First-principles data

With r²SCAN, we obtain for TiN (space group P-6m2) (remark: without LO-TO splitting) a highest phonon wavenumber at q = 0 (without LO–TO splitting) of 484 cm⁻¹.
With r²SCAN, we obtain for tetragonal MoPdTi (space group P4/nmm, #129) (same cell size and shape as VMoPd) (remark: without LO-TO splitting) a highest phonon wavenumber at q = 0 (without LO–TO splitting) of 308 cm⁻¹.
Calculations on cubic GaIrTiZn (space group F-43m, #216) with PBEsol (remark: without LO-TO splitting) yield a highest phonon wavenumber at q = 0 (without LO–TO splitting) of 256 cm⁻¹.
With r²SCAN, we obtain for orthorhombic BeMg4Se2Te3 (space group Imm2, #44) (remark: without LO-TO splitting) a highest phonon wavenumber at q = 0 (without LO–TO splitting) of 448 cm⁻¹.
Calculations on CrB-type yttrium monosilicide ((100) plane strained biaxially by -1.5%) with r²SCAN (remark: without LO-TO splitting) yield a highest phonon wavenumber at q = 0 (without LO–TO splitting) of 359 cm⁻¹.
Calculations on L12 Pd3Ti ((001) plane strained biaxially by +2%) with SevenNet-l3i5 (machine-learned potential) (remark: without LO-TO splitting) yield a highest phonon wavenumber at q = 0 (without LO–TO splitting) of 211 cm⁻¹.
With CHGNet 0.3.0 (machine-learned potential), we obtain for tetragonal YC2 (space group I4/mmm) (+2% uniaxial strain along [110], other dimensions held) (remark: without LO-TO splitting) a highest phonon wavenumber at q = 0 (without LO–TO splitting) of 1640 cm⁻¹.
Calculations on tetragonal In2La5LuN2 (space group I4/mmm, #139) with r²SCAN (remark: without LO-TO splitting) yield a highest phonon wavenumber at q = 0 (without LO–TO splitting) of 397 cm⁻¹.
With PBEsol, we obtain for tetragonal Ga2MgP4Si (space group I-42m, #121) (same cell size and shape as MgGa2SiAs4) (remark: without LO-TO splitting) a highest phonon wavenumber at q = 0 (without LO–TO splitting) of 401 cm⁻¹.
Calculations on ZrHfZn4 (space group F-43m) with MACE-MPA-0 (machine-learned potential) (remark: without LO-TO splitting) yield a highest phonon wavenumber at q = 0 (without LO–TO splitting) of 215 cm⁻¹.
Calculations on Hg3TeS2 (space group C2) with r²SCAN (remark: without LO-TO splitting) yield a highest phonon wavenumber at q = 0 (without LO–TO splitting) of 338 cm⁻¹.
Calculations on monoclinic Mg2O3Zn (space group Cc, #9) ((001) plane strained biaxially by -1.2%) with r²SCAN (remark: without LO-TO splitting) yield a highest phonon wavenumber at q = 0 (without LO–TO splitting) of 567 cm⁻¹.
With r²SCAN, we obtain for tetragonal GaPPt5 (space group P4/mmm, #123) (remark: without LO-TO splitting) a highest phonon wavenumber at q = 0 (without LO–TO splitting) of 352 cm⁻¹.
Calculations on trigonal CGe4Si (space group P3m1, #156) with HISS (remark: without LO-TO splitting) yield a highest phonon wavenumber at q = 0 (without LO–TO splitting) of 692 cm⁻¹.
With r²SCAN, we obtain for tetragonal NbSbZr (space group I4/mmm, #139) ((100) plane strained biaxially by +1%) (remark: without LO-TO splitting) a highest phonon wavenumber at q = 0 (without LO–TO splitting) of 241 cm⁻¹.
With PBEsol, we obtain for trigonal CdPb2STe2 (space group P-3m1, #164) (remark: without LO-TO splitting) a highest phonon wavenumber at q = 0 (without LO–TO splitting) of 186 cm⁻¹.